rhombohedral BiSbO3 in R3m by HSE06 hybrid DFT => theoretical smallest direct band-gap energy Eg,dir 2.43 eV, mass density 5.54 g cm⁻³, energy relative to the most stable decomposition products 153 meV per atom
beta-lead(II) fluoride by HSE06 hybrid DFT => theoretical smallest direct band-gap energy Eg,dir 5.87 eV, mass density 7.72 g cm⁻³, energy relative to the most stable decomposition products -197 meV per atom [experiment: band gap 5.0 eV (cubic), density 7.79 g/cm³ (fluorite, single crystal, 300 K, X-ray density)]
GeBrF in P212121 by HSE06 hybrid DFT => theoretical smallest direct band-gap energy Eg,dir 3.94 eV
trigonal GST-147 by HSE06 hybrid DFT => theoretical smallest direct band-gap energy Eg,dir 0.59 eV
monoclinic sodium antimonite (NaSbO2) in Cc by r2SCAN meta-GGA => theoretical smallest direct band-gap energy Eg,dir 3.54 eV
Na2W2O7 in P-1 by HSE06 hybrid DFT => theoretical smallest direct band-gap energy Eg,dir 5.24 eV
K3As in P63/mmc by HSE06 hybrid DFT => theoretical smallest direct band-gap energy Eg,dir 0.76 eV
monoclinic Zn2VO3(IO4) in Pc by HSE06 hybrid DFT => theoretical smallest direct band-gap energy Eg,dir 4.25 eV
cubic Cs3LuF6 in Fm-3m by HSE06 hybrid DFT => theoretical smallest direct band-gap energy Eg,dir 7.68 eV
Ga2Se5 in P21 by r2SCAN+D4 => theoretical smallest direct band-gap energy Eg,dir 1.47 eV
hexagonal potassium nitrate (KNO3) in P6322 by HSE06 hybrid DFT => theoretical smallest direct band-gap energy Eg,dir 5.04 eV
Si2B3O4N3 in Cmm2, no spin by r2SCAN meta-GGA => theoretical smallest direct band-gap energy Eg,dir 5.10 eV
hexagonal LiTaO2 in P63/mmc by HSE06 hybrid DFT => theoretical smallest direct band-gap energy Eg,dir 2.71 eV
tetragonal zinc gallium telluride (ZnGa2Te4) in I-42m by HSE06 hybrid DFT => theoretical smallest direct band-gap energy Eg,dir 1.32 eV [experiment: ZnGa2Te4 (defect chalcopyrite, I-4): band gap 1.35 eV (298 K, structure uncertain)]
LiNbO3-type ZnSnO3 in R3c by HSE06 hybrid DFT => theoretical smallest direct band-gap energy Eg,dir 3.20 eV, mass density 6.87 g cm⁻³, energy relative to the most stable decomposition products 42 meV per atom [experiment: band gap 3.4 eV]
orthorhombic RbAuSe in Cmcm by HSE06 hybrid DFT => theoretical smallest direct band-gap energy Eg,dir 2.99 eV
Lu2MgSe4 in P2/m by HSE06 hybrid DFT => theoretical smallest direct band-gap energy Eg,dir 1.98 eV
H2Si2O3 in P6mm by HSE06 hybrid DFT => theoretical smallest direct band-gap energy Eg,dir 8.06 eV
monoclinic NaTiO(PO4) in Cc by r2SCAN meta-GGA => theoretical smallest direct band-gap energy Eg,dir 3.62 eV
Ca11Si4O18S in I4/mmm by HSE06 hybrid DFT => theoretical smallest direct band-gap energy Eg,dir 5.02 eV
orthorhombic Rb2P3 in Fmmm by HSE06 hybrid DFT => theoretical smallest direct band-gap energy Eg,dir 1.35 eV
orthorhombic Cd4AsSe2Cl in Pmn21 by r2SCAN meta-GGA => theoretical smallest direct band-gap energy Eg,dir 1.03 eV
SrBi2O4 in R-3m by HSE06 hybrid DFT => theoretical smallest direct band-gap energy Eg,dir 3.63 eV, bandgap calculated with spin–orbit coupling (SOC) 3.08 eV
orthorhombic KNaSO4 in Cmcm by r2SCAN meta-GGA => theoretical smallest direct band-gap energy Eg,dir 6.01 eV
CdSiSe2S in C2221 by HSE06 hybrid DFT => theoretical smallest direct band-gap energy Eg,dir 3.25 eV
hexagonal Mg2ZnBN3 in P63/mmc by HSE06 hybrid DFT => theoretical smallest direct band-gap energy Eg,dir 2.16 eV
cubic rubidium hexafluoromanganate(IV) by r2SCAN meta-GGA => theoretical smallest direct band-gap energy Eg,dir 3.73 eV
hexagonal W2XeS4 in P-6m2 by HSE06 hybrid DFT => theoretical smallest direct band-gap energy Eg,dir 2.26 eV
monoclinic Ca2SnGeTe4 in Cm by HSE06 hybrid DFT => theoretical smallest direct band-gap energy Eg,dir 1.08 eV
tetragonal CaAg2SnPo4 in I-42m by HSE06 hybrid DFT => theoretical smallest direct band-gap energy Eg,dir 0.55 eV
orthorhombic BaSbSe2I in Cmcm by DFT (PBE) => theoretical smallest direct band-gap energy Eg,dir 0.40 eV
monoclinic Bi2CdSnO6 in Pc by r2SCAN meta-GGA => theoretical smallest direct band-gap energy Eg,dir 3.48 eV